Computed values

Compound & Space group & Functional & Result \\
\hline
TaNbO$_4$ & I4$_1$md, tetragonal & r2SCAN+SOC & spin splitting of the valence band 17 meV; valence-band spin-splitting strength α$_v$ 0.19 eV Å; spin-splitting energy ΔE (CB) 18 meV \\
Ca$_2$Zn$_3$Ga$_4$Sn & P$\bar{4}$m2, tetragonal & DFT (r2SCAN) & average partial charge on calcium by Bader partitioning 1.40 e; average partial charge on zinc by Bader partitioning -0.29 e; average partial charge on gallium by Bader partitioning -0.42 e; average partial charge on tin by Bader partitioning -0.24 e \\
Ti$_2$FePdBi$_2$ & I$\bar{4}$2d, tetragonal & DFT (r2SCAN) & average partial charge on titanium by Bader partitioning 1.29 e; average partial charge on iron by Bader partitioning -0.61 e; average partial charge on palladium by Bader partitioning -1.13 e; average partial charge on bismuth by Bader partitioning -0.42 e \\
Hf$_2$TaInC$_2$ & P6$_3$/mmc, hexagonal & DFT (r2SCAN) & hafnium electric field gradient (V$_{zz}$) 14.6 ×10²¹ V/m²; Hf quadrupolar asymmetry parameter η$_Q$ 0.00; modulus of the hafnium nuclear quadrupole coupling e²Qq/h 1187 MHz; Hf NQR frequency ν$_{NQR}$ (highest line) 254 MHz; tantalum electric field gradient (V$_{zz}$) -6.37 ×10²¹ V/m²; Ta quadrupolar asymmetry parameter η$_Q$ 0.00 \\
La$_3$Ru$_4$P$_4$ & Immm, orthorhombic & DFT (r2SCAN) & La 5d projected DOS at the Fermi level (states/eV per La atom) 0.54; La 4f projected DOS at the Fermi level (states/eV per La atom) 0.11; Ru 4d projected DOS at the Fermi level (states/eV per Ru atom) 0.85; P 3p projected DOS at the Fermi level (states/eV per P atom) 0.34 \\
BaCdAs$_2$O$_7$ & P$\bar{1}$, triclinic & hybrid DFT (HSE06) & theoretical minimum direct energy gap 4.70 eV; theoretical electronic band gap E$_g$ with SOC included 4.62 eV \\
C$_{10}$H$_{10}$Br$_2$CdN$_2$S$_2$ & Fdd2, orthorhombic & hybrid DFT (HSE06) & theoretical minimum direct energy gap 3.60 eV; theoretical electronic band gap E$_g$ with SOC included 3.55 eV \\
RbBa$_2$Cr$_2$Cl$_{11}$ & I4/mmm, tetragonal & r2SCAN+U+rVV10 & theoretical band-gap energy 2.76 eV \\
Ba$_3$Sr$_2$Mg$_3$ & Immm, orthorhombic & DFT (r2SCAN) & theoretical band-gap energy 0.00 eV \\
Gd$_2$GeO$_5$ & P2$_1$/c, monoclinic & DFT (r2SCAN) & electron DOS mass m$_{de}$ 0.56 m0; effective DOS N$_c$ (T = 300 K) 1.1e+19 per cm³; gap to the next-higher conduction band in the same spin channel 0.18 eV; hole mass 2.8 m0; m$_h$* (DOS) 3.6 m0; valence band effective density of states N$_v$ at 300 K 1.7e+20 per cm³ \\
C19H16N2OS & P1 & r2SCAN+rVV10 shifted to the HSE06 gap & energy at which direct absorption first reaches 1 per micrometre 3.34 eV; theoretical offset of the absorption onset above the band gap 0.52 eV; energy at which direct absorption first reaches 10 per micrometre 3.42 eV; direct optical absorption coefficient α at λ = 589 nm 0.00 per μm; ideal solar cell efficiency for a 0.5 μm thick absorber with direct absorption only 3.2 % \\
Li$_4$ScOsO$_6$ & C2, monoclinic & r2SCAN shifted to the HSE06 gap & energy at which direct absorption first reaches 1 per micrometre 2.92 eV; theoretical offset of the absorption onset above the band gap 0.12 eV; energy at which direct absorption first reaches 10 per micrometre 3.10 eV; direct optical absorption coefficient α at λ = 589 nm 0.00 per μm; ideal solar cell efficiency for a 0.5 μm thick absorber with direct absorption only 4.1 % \\
Li$_2$CoGaF$_8$ & Cmmm, orthorhombic & hybrid DFT (HSE06) & theoretical band-gap energy 4.35 eV \\
C$_{16}$H$_{12}$I$_2$ & R$\bar{3}$m, rhombohedral & r2SCAN+rVV10 & effective hole mass parallel to the ab plane 2.1 m0; c-axis hole effective mass 1.4 m0 \\
W2RhPt & P4/mmm & DFT (r2SCAN) & interband imaginary permittivity ε″ at 3 eV 25; interband imaginary permittivity ε″ at 5 eV 13 \\
RuPdAl$_2$ & P4/mmm, tetragonal & DFT (r2SCAN) & first-neighbor distance r(Ru–Al) 2.55 angstrom; first-neighbor distance r(Pd–Al) 2.67 angstrom \\